First-principles data

Rb2K2OCl2 [I4/mmm] was studied in r2SCAN + SOC, where its SOC-induced valence-band spin splitting equals 0.00 meV, its linear-in-k valence-band spin-splitting parameter equals 0.00 eV Å, its spin-orbit-induced spin splitting in the conduction band equals 0.00 meV and its spin-splitting coefficient α for conduction electrons equals 0.00 eV Å.
Within r2SCAN + SOC, Ba₂CaO₆W [No. 87] is found to have a SOC-induced valence-band spin splitting of 0.00 meV, a linear-in-k valence-band spin-splitting parameter of 0.00 eV Å, a spin-orbit-induced spin splitting in the conduction band of 0.00 meV and a spin-splitting coefficient α for conduction electrons of 0.00 eV Å.
Within r2SCAN + SOC, C30H24N4 [P-1] is found to have a SOC-induced valence-band spin splitting of 0.00 meV, a linear-in-k valence-band spin-splitting parameter of 0.00 eV Å, a spin-orbit-induced spin splitting in the conduction band of 0.00 meV and a spin-splitting coefficient α for conduction electrons of 0.00 eV Å.
GeLiOsV [No. 216] was studied in r2SCAN + SOC, where its SOC-induced valence-band spin splitting equals 15 meV, its linear-in-k valence-band spin-splitting parameter equals 0.29 eV Å and its spin-orbit-induced spin splitting in the conduction band equals 0.00 meV.
C₆H₁₃NO₃ [No. 2] was studied in r2SCAN + SOC, where its SOC-induced valence-band spin splitting equals 0.00 meV, its linear-in-k valence-band spin-splitting parameter equals 0.00 eV Å, its spin-orbit-induced spin splitting in the conduction band equals 0.00 meV and its spin-splitting coefficient α for conduction electrons equals 0.00 eV Å.
Within r2SCAN + SOC, Se₂Sr₃Te [No. 164] is found to have a SOC-induced valence-band spin splitting of 0.00 meV, a linear-in-k valence-band spin-splitting parameter of 0.00 eV Å, a spin-orbit-induced spin splitting in the conduction band of 0.00 meV and a spin-splitting coefficient α for conduction electrons of 0.00 eV Å.
Within r2SCAN + SOC, C₁₂H₁₀Br₄ [No. 2] is found to have a SOC-induced valence-band spin splitting of 0.00 meV, a linear-in-k valence-band spin-splitting parameter of 0.00 eV Å, a spin-orbit-induced spin splitting in the conduction band of 0.00 meV and a spin-splitting coefficient α for conduction electrons of 0.00 eV Å.
Ba₂BiPZn [No. 11] was studied in r2SCAN + SOC, where its SOC-induced valence-band spin splitting equals 0.00 meV, its linear-in-k valence-band spin-splitting parameter equals 0.00 eV Å, its spin-orbit-induced spin splitting in the conduction band equals 0.00 meV and its spin-splitting coefficient α for conduction electrons equals 0.00 eV Å.
Br₂Cl₂In₂Sn [No. 12] was studied in r2SCAN + SOC, where its SOC-induced valence-band spin splitting equals 0.00 meV, its linear-in-k valence-band spin-splitting parameter equals 0.00 eV Å, its spin-orbit-induced spin splitting in the conduction band equals 0.00 meV and its spin-splitting coefficient α for conduction electrons equals 0.00 eV Å.
Within r2SCAN + SOC, As₃Rb₅Si [No. 62] is found to have a SOC-induced valence-band spin splitting of 0.00 meV, a linear-in-k valence-band spin-splitting parameter of 0.00 eV Å, a spin-orbit-induced spin splitting in the conduction band of 0.00 meV and a spin-splitting coefficient α for conduction electrons of 0.00 eV Å.
Al2CS [P-4m2] was studied in r2SCAN + SOC, where its SOC-induced valence-band spin splitting equals 0.00 meV and its spin-orbit-induced spin splitting in the conduction band equals 0.00 meV.
AcGaO3 [Pm-3m] was studied in r2SCAN + SOC, where its SOC-induced valence-band spin splitting equals 0.00 meV, its linear-in-k valence-band spin-splitting parameter equals 0.00 eV Å, its spin-orbit-induced spin splitting in the conduction band equals 0.00 meV and its spin-splitting coefficient α for conduction electrons equals 0.00 eV Å.
Ag₃S₄Sb [No. 31] was studied in r2SCAN + SOC, where its SOC-induced valence-band spin splitting equals 0.00 meV, its linear-in-k valence-band spin-splitting parameter equals 0.08 eV Å, its spin-orbit-induced spin splitting in the conduction band equals 0.00 meV and its spin-splitting coefficient α for conduction electrons equals 0.07 eV Å.
Within r2SCAN + SOC, Mg(N₃)₂·6H₂O [No. 69] is found to have a SOC-induced valence-band spin splitting of 0.00 meV, a linear-in-k valence-band spin-splitting parameter of 0.00 eV Å, a spin-orbit-induced spin splitting in the conduction band of 0.00 meV and a spin-splitting coefficient α for conduction electrons of 0.00 eV Å.
CdCl₂Hg [No. 166] was studied in r2SCAN + SOC, where its SOC-induced valence-band spin splitting equals 0.00 meV, its linear-in-k valence-band spin-splitting parameter equals 0.00 eV Å, its spin-orbit-induced spin splitting in the conduction band equals 0.00 meV and its spin-splitting coefficient α for conduction electrons equals 0.00 eV Å.
C16H28N2NiO10S4 [P-1] was studied in r2SCAN + SOC, where its SOC-induced valence-band spin splitting equals 0.00 meV, its linear-in-k valence-band spin-splitting parameter equals 0.00 eV Å, its spin-orbit-induced spin splitting in the conduction band equals 0.00 meV and its spin-splitting coefficient α for conduction electrons equals 0.00 eV Å.
Within r2SCAN + SOC, C₂H₃BF₄LiN [No. 14] is found to have a SOC-induced valence-band spin splitting of 0.00 meV, a linear-in-k valence-band spin-splitting parameter of 0.00 eV Å, a spin-orbit-induced spin splitting in the conduction band of 0.00 meV and a spin-splitting coefficient α for conduction electrons of 0.00 eV Å.
KMg(NH)(NH2) [Pnma] was studied in r2SCAN + SOC, where its SOC-induced valence-band spin splitting equals 0.00 meV, its linear-in-k valence-band spin-splitting parameter equals 0.00 eV Å, its spin-orbit-induced spin splitting in the conduction band equals 0.00 meV and its spin-splitting coefficient α for conduction electrons equals 0.00 eV Å.
Br₄CsMgTl [No. 11] was studied in r2SCAN + SOC, where its SOC-induced valence-band spin splitting equals 0.00 meV, its linear-in-k valence-band spin-splitting parameter equals 0.00 eV Å, its spin-orbit-induced spin splitting in the conduction band equals 0.00 meV and its spin-splitting coefficient α for conduction electrons equals 0.00 eV Å.
Within r2SCAN + SOC, AgAuF₆ [No. 148] is found to have a SOC-induced valence-band spin splitting of 0.00 meV, a linear-in-k valence-band spin-splitting parameter of 0.00 eV Å, a spin-orbit-induced spin splitting in the conduction band of 0.00 meV and a spin-splitting coefficient α for conduction electrons of 0.00 eV Å.
Na₂H₂P₂O₇·6H₂O [No. 15] was studied in r2SCAN + SOC, where its SOC-induced valence-band spin splitting equals 0.00 meV, its linear-in-k valence-band spin-splitting parameter equals 0.00 eV Å, its spin-orbit-induced spin splitting in the conduction band equals 0.00 meV and its spin-splitting coefficient α for conduction electrons equals 0.00 eV Å.
Within r2SCAN + SOC, Bi₂O₆SnSr [No. 146] is found to have a SOC-induced valence-band spin splitting of 27 meV, a linear-in-k valence-band spin-splitting parameter of 0.15 eV Å and a spin-orbit-induced spin splitting in the conduction band of 460 meV.
BaCdGeSe₄ [No. 40] was studied in r2SCAN + SOC, where its SOC-induced valence-band spin splitting equals 0.00 meV and its spin-orbit-induced spin splitting in the conduction band equals 0.00 meV.
Within r2SCAN + SOC, Fr₃H₈Rb₅ [No. 166] is found to have a SOC-induced valence-band spin splitting of 0.00 meV, a linear-in-k valence-band spin-splitting parameter of 0.00 eV Å, a spin-orbit-induced spin splitting in the conduction band of 0.00 meV and a spin-splitting coefficient α for conduction electrons of 0.00 eV Å.